H6LiNa2Rh [#225]
functional: MACE-MPA-0 (machine-learned potential)
E_f: -0.4 eV/atom

Ni6P2Sr [#123], neutral nickel antisite on the phosphorus site (NiP), 36-site supercell
functional: GGA-PBEsol
remark: doubtful
cell spin magnetic moment: 0.328 μB

AuRbS2Zn [#67], neutral missing rubidium atom (VRb), 30-site supercell
functional: r²SCAN
mean outward displacement of first-shell atoms from the defect site: -0.005 angstrom
displacement d_max of the most displaced host atom: 0.386 angstrom

Hf4N [#65]
functional: N12-SX
computed energy gap: 0.0 eV

GaIr2Ti(100) surface [#139], thickness t = 4.1 Å
functional: r²SCAN
DOS near EF (about ±0.2 eV): 0.410 states/eV per atom

Cu3Si2 [R-3m], (10-11) surface, 4.6 Å film
functional: HISS
remark: doubtful
DOS near EF (about ±0.2 eV): 0.209 states/eV per atom

K2TlFeO4 [I-4], Ti substituting for Fe, 1 in 4
functional: r2SCAN50
remark: not the ground state; doubtful: the moment doesn't fit the electron count, so bands are partly filled on this k-mesh
computed max. energy gap near EF: 3.637 eV
computed energy separation between the highest filled and lowest empty states: 0.000 eV
cell spin magnetic moment: 14.25 μB
largest local magnetic moment (spin contribution): 4.310 μB

NbRuTiW [#47], neutral missing tungsten atom (VW), 32-site supercell
functional: r²SCAN
DOS near EF (about ±0.4 eV): 0.649 states/eV per atom

GaOSr3 [#221], neutral nitrogen interstitial (N_i), vs. pure elements, 40 atoms/cell
functional: MACE-MPA-0 (machine-learned potential)
remark: doubtful: the cells may differ in a second way, such as a distortion that only some of them made, so their differences needn't come from the stated change
formation enthalpy: -1.1 eV

Pt2ZnGa2 [P-3m1]
functional: MS-PBEl
remark: doubtful: it includes the strain energy of another functional's geometry
E_f: -0.6 eV/atom

Mg3Ni4Sc(110) surface [#123], thickness t = 10.9 Å
functional: BLYP
DOS near EF (about ±0.2 eV): 0.518 states/eV per atom

BiNbO6Sr2 [#146], neutral missing oxygen atom (VO) (4-fold site), 30-site supercell
functional: GGA-PBEsol
E_onset (α = 10 μm⁻¹): 3.056 eV
reflectance at 589 nm: 18.84 %
index of refraction at 589 nm: 2.464
imaginary part of the refractive index at 589 nm: 0.380
index of refraction at 193 nm: 1.856
imaginary part of the refractive index at 193 nm: 1.343